Computed values

At the r²SCAN level, the (102) surface of Sc2Au (Pnma) shows a vacuum work function of 2.97 eV.
According to r²SCAN, the (101) surface plane of RuLuGe (Pnma, no. 62) has a vacuum work function of 3.31 eV.
At the r²SCAN level, the (001) surface of W2B (I4/mcm) shows a vacuum work function of 5.02 eV.
According to r²SCAN, the (010) surface of CaPrNi2O6 (Pmn21) has a vacuum work function of 6.28 eV.
At the r2SCAN+rVV10 level, the (100) surface plane of BiHgAs (C2/m, no. 12) shows a vacuum work function of 4.09 eV.
At the r²SCAN level, the (201) surface plane of RhNi2Ca4C5 (C2/m, no. 12) (spin-unpolarized) shows a vacuum work function of 3.10 eV.
At the r²SCAN level, the (110) surface plane of GaNi2Lu6 (Immm, no. 71) (spin-unpolarized) shows a vacuum work function of 3.67 eV.
According to r²SCAN, the (110) surface of TaW3 (Fm-3m) has a vacuum work function of 4.78 eV.
According to r2SCAN+rVV10, the (11-24) surface of nickeline (NiAs) (P63/mmc) (no spin) has a vacuum work function of 5.02 eV.
According to r²SCAN, the (10-13) surface plane of IrMn3 (P63/mmc, no. 194) has a vacuum work function of 4.19 eV.
At the r²SCAN level, the (211) surface of TiBe (Pm-3m) shows a vacuum work function of 3.81 eV.
At the r²SCAN level, the (301) surface of NaIn8 (I4/mmm) shows a vacuum work function of 3.68 eV.